Computed values

## amorphous HfO2 on amorphous InGaZnO4, O atom (bonded to 1 H at 0.97 Å, 1 Zn at 2.01 Å and 1 In at 2.10 Å; bonded to the added H; 6.7 Å into the amorphous InGaZnO4 from the interface) at interstitial H (charge +1; 6.8 Å into the amorphous InGaZnO4 from the interface) in a stack
r2SCAN ΔSCF on HSE06 geometries results
remark: atoms' shifts narrowly missed their lab check; one small model of the interface
O 1s binding energy shift relative to the average inside the defect-free amorphous InGaZnO<sub>4</sub>: 1.39 eV

## wurtzite ZnO in P63mc, Ag on Zn's site next to Sn on Zn's site, charge +1, atom: O with 2 Zn at 1.94 Å, 1 Sn at 2.11 Å and 1 Ag at 2.28 Å, 2.1 Å from the defect
HSE06 ΔSCF on r2SCAN geometries results
remark: such values missed their lab check
O 1s BE shift vs. pristine crystal: 0.26 eV

## In-Ga-Zn oxide (amorphous, 1:3:6 metal atomic ratio), O atom (neighbours Zn at 1.95 Å (which has 4 O), Zn at 1.96 Å (4 O), Zn at 2.01 Å (4 O), Zn at 2.11 Å (4 O); 2.0 Å from the defect) at an O vacancy (charge +2; the missing O was bonded to 1 Ga and 3 Zn; nearest metals Zn at 2.0 Å, Zn at 2.1 Å, Zn at 2.1 Å, Ga at 2.5 Å and Zn at 3.2 Å)
r2SCAN ΔSCF results
remark: not checked against measurements; a learned potential made the glass; without the cell's charged background, about 0.2 eV higher per unit of positive charge
O 1s chemical shift in binding energy, referenced to the average of all O sites in the defect-free film: 0.19 eV

## bilayer of a-La<sub>2</sub>O<sub>3</sub> on top of a-HfO<sub>2</sub>, O atom (bonded to 4 La at 2.25 to 3.15 Å; 6.3 Å from the defect's centre; 4.9 Å into the amorphous La2O3 from the other interface) at an O vacancy (charge +2; 3.5 Å into the amorphous La2O3 from the interface) in a stack
PBEsol ΔSCF on HSE06 geometries results
remark: atoms' shifts narrowly missed their lab check; one small model of the interface; includes a wider rearrangement of the stack
O 1s binding energy shift relative to the average inside the defect-free amorphous La<sub>2</sub>O<sub>3</sub>: -0.03 eV
oxygen 1s chemical shift excluding final-state screening, referred to the average photoemission line inside the amorphous La<sub>2</sub>O<sub>3</sub> film without the defect: 0.01 eV
final-state contribution to the O 1s core-level shift relative to the mean line inside defect-free amorphous La<sub>2</sub>O<sub>3</sub>: -0.04 eV

## amorphous In-Ga-Zn oxide (In:Ga:Zn = 2:1:3), O atom (neighbours Zn at 1.85 Å (which has 4 O), Zn at 1.91 Å (4 O), Zn at 1.94 Å (4 O); 3.01 Å from the defect) at an O vacancy holding one H (charge -1; as H on metal; the missing O was bonded to 2 In, 1 Ga and 1 Zn; nearest metals In at 2.0 Å, In at 2.2 Å, Zn at 2.5 Å, Ga at 3.0 Å and Zn at 3.1 Å)
HSE06 ΔSCF on r2SCAN geometries results
remark: not checked against measurements; a learned potential made the glass; metals trap two of the electrons, and in HSE06 such forms are almost never as stable as charge +1; without the cell's charged background, about 0.2 eV higher per unit of positive charge
O 1s chemical shift in binding energy, referenced to the average of all O sites in the defect-free film: -0.69 eV

## ordered Hf<sub>0.5</sub>Zr<sub>0.5</sub>O<sub>2</sub> in No. 7, Al substitutional on Zr neighboring a Ta substitutional on Hf, polar orthorhombic phase, Hf and Zr in alternate (001) planes, charge -2, atom: O with 1 Al at 1.92 Å, 1 Ta at 1.98 Å and 1 Zr at 2.21 Å, 1.9 Å from the defect
HSE06 ΔSCF on r2SCAN geometries results
remark: such values missed their lab check
oxygen 1s core-electron binding energy minus its value at the same site in the defect-free lattice: -0.14 eV
O 1s XPS chemical shift vs. the mean of all oxygen sites in the defect-free crystal: -0.38 eV

## a-InZnO (In:Zn = 2:1), O atom (of a hydroxyl; neighbours Zn at 2.06 Å (which has 4 O), In at 2.19 Å (6 O); H at 0.995 Å; 1.0 Å from the defect) at interstitial H (charge -1; as a hydroxyl; nearest metals Zn at 2.4 Å, In at 2.8 Å, In at 2.9 Å, In at 3.0 Å and In at 3.1 Å)
r2SCAN ΔSCF results
remark: a learned potential made the glass; metals trap two of the electrons, and in HSE06 such forms are almost never as stable as charge +1; without the cell's charged background, about 0.2 eV higher per unit of positive charge
O 1s chemical shift in binding energy, referenced to the average of all O sites in the defect-free film: 1.12 eV

## clean Cu(111), O atom (bonded to C and Si, and to Cu of the surface; one of 2 alike) of intact adsorbed SiMe2(OMe)2, adsorbed at a surface density of 1.14 × 10¹⁴ per cm²
PBEsol ΔSCF on r2SCAN+rVV10 geometries results
remark: not checked against measurements; the hole is probably overscreened in this small cell
core-level O 1s binding-energy shift (relative to O bonded to C and Si in gaseous SiMe2(OMe)2, after adding the adsorbate-free surface's work function): -0.07 eV

## In-Ga-Zn oxide (amorphous, 5:1:3 metal atomic ratio), O atom (neighbours Zn at 1.88 Å (which has 3 O), Zn at 2.05 Å (5 O), In at 2.07 Å (4 O); H at 2.26 Å; 2.26 Å from the defect) at an O vacancy with one H 3.8 Å away (charge -1; as H on metal; the missing O was bonded to 1 Ga and 2 Zn; the metals nearest to the vacant site are In at 1.6 Å, In at 1.8 Å, Zn at 1.9 Å, Zn at 3.5 Å and In at 3.6 Å)
HSE06 ΔSCF on r2SCAN geometries results
remark: not checked against measurements; a learned potential made the glass; it may ionize in a larger cell; metals trap two of the electrons, and in HSE06 such forms are almost never as stable as charge +1; without the cell's charged background, about 0.2 eV higher per unit of positive charge
O 1s chemical shift in binding energy, referenced to the average of all O sites in the defect-free film: -1.54 eV

## surface-hydroxylated m-HfO<sub>2</sub>(-111) (2.3 OH_t and 2.3 OH_br per nm²), O atom (bonded to C and Hf, and to Hf of the surface; one of 2 alike) of intact adsorbed Hf(OiPr)4, adsorbed at a surface density of 0.57 × 10¹⁴ per cm²
HSE06 ΔSCF on r2SCAN+rVV10 geometries results
remark: not checked against measurements
core-level O 1s binding-energy shift (relative to O bonded to C and Hf in gaseous Hf(OiPr)4): -0.15 eV

## A-type La<sub>2</sub>O<sub>3</sub>, Sc substitutional on La, charge 0, atom: O with 5 La at 2.51 to 2.75 Å and 1 Sc at 3.23 Å, 3.2 Å from the defect
HSE06 ΔSCF on r2SCAN geometries results
remark: such values missed their lab check
oxygen 1s core-electron binding energy minus its value at the same site in the defect-free lattice: -0.18 eV
O 1s XPS chemical shift vs. the mean of all oxygen sites in the defect-free crystal: -0.45 eV

## hydroxylated (001) face of monoclinic-phase ZrO<sub>2</sub> bearing 7.5 bridging OH groups per square nanometer, O atom (in C4H10AlO; bonded to C and Al, and to Zr of the surface) of the adsorbed product of the step O-H* + AlMe2(OiPr) → O-AlMe(OiPr)* + CH4, adsorbed at a surface density of 0.93 × 10¹⁴ per cm²
r2SCAN ΔSCF on r2SCAN+rVV10 geometries results
remark: not checked against measurements; the product may have lower forms
BE(O 1s) − BE(O 1s of O bonded to C and Al in AlMe2(OiPr) gas): -0.77 eV
initial-state part of the O 1s shift (relative to O bonded to C and Al in gaseous AlMe2(OiPr)): 0.69 eV
final-state (screening) part of the O 1s shift (relative to O bonded to C and Al in gaseous AlMe2(OiPr)): -1.46 eV

## a-InGaZnO<sub>4</sub> model prepared by cooling at 3 K/ps, O atom (neighbours Ga at 1.86 Å (which has 4 O), Ga at 1.87 Å (5 O), In at 2.17 Å (6 O); 2.9 Å from the defect) at an O vacancy holding one H (charge +1; as H on metal; the missing O was bonded to 1 In, 1 Ga and 1 Zn; nearest metals Zn at 1.8 Å, In at 2.0 Å, Ga at 2.5 Å, Ga at 3.3 Å and In at 3.7 Å)
r2SCAN ΔSCF results
remark: not checked against measurements; a learned potential made the glass; without the cell's charged background, about 0.2 eV higher per unit of positive charge
O 1s chemical shift in binding energy, referenced to the average of all O sites in the defect-free film: -0.09 eV

## bilayer of a-Al<sub>2</sub>O<sub>3</sub> on top of a-InGaZn<sub>4</sub>O<sub>7</sub>, O atom (bonded to 3 Al at 1.73 to 1.89 Å; 3.0 Å from the defect's centre; 3.8 Å into the amorphous Al2O3 from the interface) at an O vacancy with 2 N in place of 2 O beside it (charge +3; spin moment 1 μB; 0.8 Å into the amorphous Al2O3 from the interface) in a stack
r2SCAN ΔSCF on HSE06 geometries results
remark: atoms' shifts narrowly missed their lab check; one small model of the interface; the mean of any spin-split line; includes a wider rearrangement of the stack; atoms move off their sites
O 1s binding energy shift relative to the average inside the defect-free amorphous Al<sub>2</sub>O<sub>3</sub>: 0.54 eV

## a-GaZnO (Ga:Zn = 2:1), O atom (neighbours Ga at 1.81 Å (which has 4 O), Ga at 1.87 Å (4 O), Ga at 1.95 Å (5 O); 3.78 Å from the defect) at an O vacancy holding one H (charge -1; as H on metal; the missing O was bonded to 2 Ga and 1 Zn; nearest metals Zn at 1.8 Å, Ga at 1.8 Å, Ga at 2.4 Å, Ga at 3.0 Å and Ga at 3.2 Å)
LAK ΔSCF on r2SCAN geometries results
remark: not checked against measurements; a learned potential made the glass; it may ionize in a larger cell; metals trap two of the electrons; without the cell's charged background, about 0.2 eV higher per unit of positive charge
O 1s chemical shift in binding energy, referenced to the average of all O sites in the defect-free film: 0.18 eV

## amorphous SiO2 on amorphous InGaZnO4 (model 2), O atom (bonded to 1 Ga at 1.82 Å, 1 Zn at 1.98 Å and 1 In at 2.05 Å; 2.1 Å from the defect's centre; 1.8 Å into the amorphous InGaZnO4 from the interface) at a Ga vacancy with added H (charge -2; 1.1 Å into the amorphous InGaZnO4 from the interface) in a stack
r2SCAN ΔSCF on HSE06 geometries results
remark: atoms' shifts narrowly missed their lab check; one small model of the interface; includes a wider rearrangement of the stack; atoms move off their sites
ΔE<sub>B</sub>(O 1s) relative to the same atom in the defect-free system: -1.56 eV